| compound | symmetry | functional | calculated energy gap [eV] |
|---|---|---|---|
| In$_2$V$_2$O$_7$ | No. 227 | r²SCAN | 0.00 |